Calculated properties

r2SCAN run on Zn4SSe3 (Pm) finished: density = 5.027 g/cm^3, average distance from each atom to its closest neighbor = 2.394 Å
PBE run on HgPbSSe (P3m1) finished: lowest optical phonon frequency at Γ (imaginary shown as negative) = 15.70 1/cm
revTPSS run on TaOsInZn (P4mm), at 8 GPa finished: computed band gap = 0.00 eV
PBEsol run on δ-titanium nitride, +0.8% biaxial strain in the (111) plane finished: electronic DOS in a window of about ±0.2 eV centered on the Fermi energy = 0.411 states/eV per atom, average Fermi velocity = 7.173 10⁵ m/s, E_strained − E_unstrained = 2.038 meV/atom, direction-averaged in-plane stress σ_ip (positive for tension) = 4.531 GPa
SevenNet-0+D3(BJ) (machine-learned potential) run on SbGaAs2 (R3m) (remark: doubtful: the cell is unstable against strain in DFT) finished: C44 = 2.18 GPa
LDA run on TiNbAl4 (F222) finished: net magnetic moment μ = 0.00 μB per atom
PBEsol run on nickel arsenide (Cmc21) (remark: doubtful: it includes the strain energy of another functional's geometry) finished: formation enthalpy = -0.31 eV/atom [measured: NiAs (hexagonal, P63/mmc): formation enthalpy = -72 kJ/mol (298 K)]
GW (G0W0 from PBE) run on wurtzite magnesium telluride (P63mc), +3% uniaxial strain along [1-100] finished: computed band gap = 3.62 eV [measured: unstrained MgTe (β, wurtzite, P63mc): band gap = 3.49 eV (direct)]
WC run on MnFe3B4 (Pm) finished: electronic DOS in a window of about ±0.2 eV centered on the Fermi energy = 0.614 states/eV per atom, spin polarization near the Fermi level = -61.45 %, largest local spin magnetic moment μ_spin = 1.632 Bohr magnetons
MACE-MPA-0+D3(BJ) (machine-learned potential) run on MgSiSb2O8 (Amm2) finished: formation enthalpy = -1.78 eV/atom
PBE run on Ce4AuPdCu2 (Pmmm) finished: electronic DOS in a window of about ±0.2 eV centered on the Fermi energy = 2.337 states/eV per atom
PBE+U run on GdFe10Si2 (Immm) finished: largest local spin magnetic moment μ_spin = 7.040 Bohr magnetons